First-principles data

A pair made of a Sc-on-Hf substitution and a S-on-O substitution in baddeleyite-type hafnium(IV) oxide (charge 0, spin 1/2, on the O site with 3 Hf at a mean 2.08 Å, about C1 symmetry, nucleus: O with 3 Hf at 2.07 to 2.13 Å, 2.62 Å from the atom with the most spin) was studied in HSE (remark: this charge is never the stable one), where its ¹⁷O isotropic hyperfine coupling constant equals -5.19 MHz, its anisotropic ¹⁷O hyperfine coupling constant b (A∥ = a + 2b) equals -3.87 MHz, its C_Q(¹⁷O) equals -1.37 MHz, its η_Q equals 0.89, its local spin population from Voronoi analysis equals 0.022 electrons and its s-orbital spin population in the atom's PAW sphere equals 0.001 electrons. Within r2SCAN+rVV10, the band of the rock of CH3 bonded to two Rh (the lower in wavenumber of 2 such; one mode per cell) at the reacting site after the step AlMe3 → AlMe2* + Me* on bare Rh(111) (1.0 nm² cell) (remark: not checked against measurements; the product may have lower forms) is found to have an out-of-plane IR intensity per cell of 0.1 km/mol. Within GGA-PBEsol, the band of the C-C stretch of CH3 bonded to C (mixed with the N-C stretch of CH2 bonded to C and N; rock of CH3 bonded to C; the lower in wavenumber of 2 such; 3 modes per cell) at the reacting site after the step N-H* + Hf(NEtMe)4 → N-Hf(NEtMe)3* + HNEtMe on AlN(10-10), with one NH2 on each top Al and one H on each top N (0.9 nm² cell) (remark: not checked against measurements; the product may have lower forms; rough, from few k-points) is found to have a per-cell infrared absorption intensity summed over x and y in the surface plane of 190 km/mol. A substitutional Br atom in elemental silicon (1 × 10²⁰ cm⁻³ defects in the +2 charge state, 1 unpaired electron each, excluding scattering by free carriers) was studied in HSE06 (partly with r2SCAN force constants) + T-matrix and Boltzmann transport (remark: the same calculation in r2SCAN missed its lab check on dopants that give free carriers; leaves out scattering by the defect's spin or reorientation; from a small supercell, whose images affect the defect strongly; rough, as an atom is too loosely held to be harmonic), where its average phonon-defect relaxation rate 1/τ at 1 THz, mass mismatch only equals 0.097 ns⁻¹, its average phonon-defect relaxation rate 1/τ at 1.5 THz, mass mismatch only equals 0.60 ns⁻¹, its average phonon-defect relaxation rate 1/τ at 2 THz, mass mismatch only equals 2.6 ns⁻¹, its average phonon-defect relaxation rate 1/τ at 3 THz, mass mismatch only equals 61 ns⁻¹, its average phonon-defect relaxation rate 1/τ at 4 THz, mass mismatch only equals 88 ns⁻¹ and its average phonon-defect relaxation rate 1/τ at 6 THz, mass mismatch only equals 43 ns⁻¹.